Simulation summary

compound; symmetry; functional; highest phonon energy [meV]
Sm₃Ga; No. 221; r²SCAN; 19
Mg₂Rh; No. 139; r²SCAN; 43
MoSi2-type Ti₂Zn; No. 139; r²SCAN; 37
Ta3Ga2; P4/mbm; r²SCAN; 39
NiAs-type IrSb; -; PBEsol + SOC; 26
Ca₂Ni₇P₄; No. 31; GGA-PBEsol; 54
MgRh₆P₄; No. 187; r²SCAN; 54
o-MAX ScMo₂AlC₂; -; r²SCAN; 83
Ba₃Ge₂N₂; No. 11; r²SCAN; 78
La3SnO; Pm-3m; r²SCAN; 43
La3As2Te; P-3m1; PBEsol + SOC; 22
C14 zirconium dialuminide; No. 194; r²SCAN; 60